According to r2SCAN, a neutral vacant lanthanum site in orthorhombic La$_3$Pd$_4$Zn$_4$ (space group Immm, No. 71) (Wyckoff 4j, x = 0.5, y = 0, z = 0.37, lanthanum-rich growth) has a formation energy of 2.9 eV.
At the r2SCAN level, a neutral vacant indium site in orthorhombic LaNiIn$_4$ (space group Cmcm, No. 63) (Wyckoff 4a, (x, y, z) = (0, 0, 0), In-rich chemical potentials) shows a formation energy of 1.1 eV.
At the r2SCAN level, V_Cu⁰ in Cu₂Ge₂Nd (space group I4/mmm) (Cu-rich) shows a formation energy of 0.8 eV.
At the r2SCAN level, a neutral vacant selenium site in cubic GaMo$_4$Te$_4$Se$_4$ (space group F$\bar{4}$3m, No. 216) (Se-rich conditions) shows a formation energy of 3.9 eV.
At the r2SCAN level, a neutral V vacancy in tetragonal LaVO4 (space group I41/amd) (V-rich) shows a formation energy of 13.5 eV.
At the r2SCAN level, a neutral vacant phosphorus site in orthorhombic HfP$_2$ (hafnium diphosphide) (space group Pnma, No. 62) (Wyckoff 4c, x = 0.11, y = 0.25, z = 0.46, phosphorus-rich) shows a formation energy of 1.0 eV.
At the r2SCAN level, a neutral vacant sulfur site in tetragonal AgMg$_2$AlS$_4$ (space group I$\bar{4}$2m, No. 121) (S-rich conditions) shows a formation energy of 3.7 eV.
At the r2SCAN level, a neutral vacant palladium site in monoclinic Pd$_5$Te (space group C2/m, No. 12) (under Pd-rich conditions, 4i site with fractional coordinates 0.33, 0, 0.85) shows a formation energy of 0.7 eV.
At the r2SCAN level, a neutral vacant iron site in D019 Fe$_3$Sn (space group P6$_3$/mmc, No. 194) (Fe-rich conditions) shows a formation energy of 0.8 eV.
According to r2SCAN, a neutral vacant carbon site in orthorhombic Cr$_2$C (dichromium carbide) (space group Pnnm, No. 58) (C-rich conditions) has a formation energy of 1.3 eV.
At the r2SCAN level, a neutral vacant oxygen site in rhombohedral ordered Ga$_{0.5}$Al$_{1.5}$O$_3$ (space group R$\bar{3}$, No. 148) (Wyckoff position 18f (0.01, 0.71, 0.37), in the O-rich limit) shows a formation energy of 6.1 eV.
At the r2SCAN level, a neutral vacant ruthenium site in tetragonal LaRu$_4$B$_4$ (space group P4$_2$/n, No. 86) (Ru-rich conditions) shows a formation energy of 2.7 eV.
At the r2SCAN level, a neutral vacant titanium site in cubic Ti$_8$CN$_7$ (space group Fm$\bar{3}$m, No. 225) (Wyckoff 8c, x = 0.25, y = 0.25, z = 0.25, titanium-rich) shows a formation energy of 3.2 eV.
At the r2SCAN level, a neutral vacant silver site in orthorhombic Ag$_2$CdGeS$_4$ (space group Pmn2$_1$, No. 31) (Ag-rich conditions) shows a formation energy of 0.9 eV.
According to r2SCAN, a neutral vacant sulfur site in hexagonal TiS (titanium monosulfide) (space group P$\bar{6}$m2, No. 187) (S-rich conditions) has a formation energy of 4.8 eV.
According to r2SCAN, a neutral vacant potassium site in monoclinic K$_2$Ru(SO$_4$)$_2$·6H$_2$O (space group P2$_1$/c, No. 14) (K-rich conditions) has a formation energy of 2.7 eV.